First-principles data

At the HSE06 level, the Sc2AgGa2(010) surface (C2/m, #12) (film 4.2 angstroms in thickness) shows a work function of 3.78 eV.
According to r2SCAN+D3(BJ)-ATM, the ScZrIn(10-10) surface (P6_3/mmc, #194) (film 4.3 angstroms in thickness) has a work function of 3.47 eV.
According to r2SCAN, a (001) slab of WAl (t_film ≈ 12 Å, surface ∥ parent {100}_cubic) has a work function of 3.60 eV.
According to HSE06, the (101) surface of MgZr4Rh5 (P4/mmm) (12.7 Å film) has a work function of 3.38 eV.
According to PBEsol, the Ru2AuAl3(110) surface (P4/mmm, #123) (film 8.7 angstroms in thickness) has a work function of 4.85 eV.
At the PBEsol level, the Ta3Al(010) surface (Cmcm, #63) (film 9.5 angstroms in thickness) shows a work function of 4.51 eV.
According to r2SCAN, the CaPt3Si(100) surface (I4mm, #107) (film 4.0 angstroms in thickness) (remark: doubtful) has a work function of 4.32 eV.
According to HSE12s, the (100) surface of Co4PtNi8 (C2/m) (7.8 Å film) (remark: doubtful: the cells may be in different spin or electronic states, so their differences needn't come from the stated change) has a work function of 4.04 eV.
At the HSE06 level, the (001) surface of NbPt2Pd6 (C2/m) (11.8 Å film) shows a work function of 4.95 eV.
According to LDA, the CaMg3(0001) surface (P6_3/mmc, #194) (film 10.6 angstroms in thickness) has a work function of 3.67 eV.
According to TM, the Co2PdNi2(10-11) surface (R-3m, #166) (film 8.8 angstroms in thickness) has a work function of 4.70 eV.
According to r2SCAN, the FeCoSi(10-10) surface (P-62m, #189) (film 20.3 angstroms in thickness) has a work function of 4.49 eV.
According to PBEsol, the (100) surface of Nb4Au (C2/m) (13.4 Å film) has a work function of 3.62 eV.
According to HISS, the BaPt4B4(001) surface (I4/m, #87) (film 5.3 angstroms in thickness) has a work function of 4.14 eV.
At the r2SCAN level, the SrPdCuGe2(100) surface (I-4m2, #119) (film 8.6 angstroms in thickness) shows a work function of 3.91 eV.
According to HSE06, the molybdenum hemicarbide(010) surface (Pnnm, #58) (film 10.4 angstroms in thickness) has a work function of 3.66 eV. Experiment gives Mo2C (phase not stated) a work function of 4.74 eV.
According to LDA, the Sr2Sc2Bi2S(100) surface (I4/mmm, #139) (film 12.2 angstroms in thickness) has a work function of 2.53 eV.
According to HSE12s, the (110) surface of TiNi4Al5 (P4/mmm) (6.0 Å film) has a work function of 4.57 eV.
According to r2SCAN+rVV10, the SrLaAu3(001) surface (Cmcm, #63) (film 6.9 angstroms in thickness) has a work function of 3.21 eV.
At the r2SCAN level, Bi incorporated on the Hf sublattice in a sheet of HfZr2S6 (1/4 substitution) shows a work function of 6.89 eV.
According to optPBE-vdW, the TaW2(100) surface (C2/m, #12) (film 9.6 angstroms in thickness) has a work function of 4.27 eV.
According to PBEsol, a (100) slab of CaPd2Sn (about 8 Å thick, orientation given in the ordered crystal's axes, with lead in place of the outermost tin) has a work function of 3.42 eV.
At the r2SCAN level, the LaFeSi2(100) surface (Cmcm, #63) (film 8.2 angstroms in thickness) shows a work function of 3.55 eV.
According to r2SCAN, the Au5Ag4Ge(101) surface (P4/mmm, #123) (film 5.7 angstroms in thickness) has a work function of 4.72 eV.
According to r2SCAN, the SrMg2Ag(001) surface (Cmcm, #63) (film 4.2 angstroms in thickness) has a work function of 2.93 eV.
At the HSE06 level, the PtPdNi2(11-20) surface (R3m, #160) (film 6.7 angstroms in thickness) shows a work function of 4.50 eV.
According to PBEsol, the (110) surface of Rh8Co (I4/mmm) (11.3 Å film) (remark: not the ground state) has a work function of 5.19 eV.
At the r2SCAN+SOC level, the CaPt2In(10-10) surface (P6_3/mmc, #194) (film 11.8 angstroms in thickness) shows a work function of 3.71 eV.
At the PBEsol level, the TaVB3(001) surface (Cmcm, #63) (film 7.6 angstroms in thickness) shows a work function of 4.63 eV.
At the vdW-DF3-opt2 level, the TaMoNiAl(110) surface (F-43m, #216) (film 4.3 angstroms in thickness) shows a work function of 4.59 eV.
At the r2SCAN+rVV10 level, the La3RuIn(10-10) surface (P6_3/mmc, #194) (film 19.5 angstroms in thickness) shows a work function of 3.06 eV.
According to BLYP, the (001) surface of LuNiAl2 (Cmcm) (16.9 Å film) has a work function of 3.42 eV.